First-principles data

Formula; Symmetry; System; Theory; Result
ordered Ba2Sb0.5As0.5; Cmcm; -; PBEsol; formation energy -0.88 eV per atom
Cu6ScY; P4/mmm; -; HSE06; computed band gap 0.00 eV
Mg2K2PAs; P4mm; -; PBEsol; computed smallest direct gap 1.512 eV
SnZnCu2SeTe3; Cm; (001)-plane biaxial strain: +3%; AM05; density of states within about 0.2 eV of the Fermi level 0.094 states/eV per atom
MgSnF6; Fm-3m; -; PET-MAD-S 1.6 (machine-learned potential); bulk modulus 81 GPa
B5N3PAs; Imm2; shear strain of +1.5% between the [001] and [100] directions; PBEsol; lowest optical phonon at the zone centre (negative if imaginary) 163.7 cm⁻¹
NbGdO4; P2/c; -; PBEsol; volume 12.4 Å³ per atom
ZnSiN2; I-42d; -; PET-MAD-S 1.6 (machine-learned potential); formation energy -1.00 eV per atom